First-principles data

transition-state theory on HSE06-D3(BJ)//r²SCAN+rVV10 with a CCSD(T) cluster correction predicts that the reaction O-BH2* + NH3 → O-BH(NH2)* + H2 (co-reactant's ligand exchange; following O-H* + BH3 → O-BH2* + H2; the grafted B is bonded to one O of the surface) on α-cristobalite SiO2(101) with 4.9 single silanols per nm² (1.63 nm² cell) (remark: r2SCAN+rVV10 missed its lab check on barriers) has a decadic logarithm of the rate of passage over the barrier (s⁻¹ per empty site) starting from gas at 1 Torr and 300 °C of -0.4, a decadic logarithm of the rate of passage over the barrier (s⁻¹ per empty site) starting from gas at 1 Torr and 400 °C of -0.3, a log10 k for the surface reaction of the adsorbed reactant (k in s⁻¹, 100 °C) of -3.9, a log10 k for the surface reaction of the adsorbed reactant (k in s⁻¹, 200 °C) of -0.5, a log10 k for the surface reaction of the adsorbed reactant (k in s⁻¹, 300 °C) of 1.7 and a log10 k for the surface reaction of the adsorbed reactant (k in s⁻¹, 400 °C) of 3.3.